r2SCAN+rVV10 run on bismuth monoiodide (space group P-1, #2), neutral V_Bi (site 4 of 4), supercell size: 32 atoms, chemical potential limit: Bi-rich finished: defect formation enthalpy ΔHf = 1.4 eV
SevenNet-l3i5+D3(BJ) (machine-learned potential) run on Na2CdSnBr6 (space group R3, #146), neutral Br_Na (site 1 of 2), 30-atom cell, μi = μi(pure element) finished: defect formation enthalpy ΔHf = 3.2 eV
r2SCAN+D3(BJ) run on BaGeOsO6 (space group P312, #149), neutral Ba_i, 27-atom cell, μi = μi(pure element) finished: defect formation enthalpy ΔHf = -1.4 eV
HSE06 run on SrAs2S4 (space group P1), neutral Cu interstitial, 35-atom cell, from the pure elements (remark: doubtful: it includes the strain energy of another functional's geometry) finished: defect formation enthalpy ΔHf = 0.4 eV
HSE06 run on Ca2Ga2Al5 (space group P4/mmm, #123), neutral Ga_Al (10-fold site), 36-atom cell, μi = μi(pure element) (remark: doubtful: it includes the strain energy of another functional's geometry) finished: defect formation enthalpy ΔHf = -0.1 eV
rVV10 run on WTiMo2Te8 (space group P-6m2), neutral W vacancy, 48-atom cell, from the pure elements finished: defect formation enthalpy ΔHf = 2.0 eV
LDA run on In2Ga2S3Se (space group R3m), neutral S vacancy (site 2 of 3), 32-atom cell, from the pure elements (remark: doubtful: it includes the strain energy of another functional's geometry) finished: defect formation enthalpy ΔHf = 2.5 eV
TM run on BaPd2Ag4 (space group I4/mmm, #139), neutral V_Ba, 28-atom cell, μi = μi(pure element) (remark: doubtful: it includes the strain energy of another functional's geometry) finished: defect formation enthalpy ΔHf = 2.9 eV
r2SCAN+rVV10 run on Pb8SSe7 (space group Pmmm, #47), neutral V_Pb (site 2 of 4), 32-atom cell, μi = μi(pure element) (remark: doubtful) finished: defect formation enthalpy ΔHf = 2.3 eV
LDA run on Cs4FeO3 (space group P-1, #2), neutral O_i, 32-atom cell, μi = μi(pure element) (remark: doubtful: it includes the strain energy of another functional's geometry) finished: defect formation enthalpy ΔHf = -3.3 eV
r2SCAN run on Sn5Ge8Si (space group Cm, #8), neutral V_Ge (site 6 of 8), 42-atom cell, μi = μi(pure element) (remark: doubtful: it includes the strain energy of another functional's geometry) finished: defect formation enthalpy ΔHf = 1.6 eV
PBEsol run on barium thioaluminate (space group P4/nbm, #125), neutral V_S, 28-atom cell, μi = μi(pure element) finished: defect formation enthalpy ΔHf = 3.6 eV